crystal  theory  min. d(Bi-Cl) (central atom–ligand) [Å]  d_max(Bi-Cl), center to ligand [Å]  Bi-N bond distance, center to ligand [Å]  intrinsic atomic orbital partial charge on the central bismuth [e]  Q_Bader of the central Bi [e]
gaseous BiCl2(NH2)  PBE0-D3(BJ)  2.444  2.455  2.105  1.18  1.55
gaseous BiCl2(NEt2)  PBE0-D3(BJ)  2.444  2.481  2.107  1.12  1.53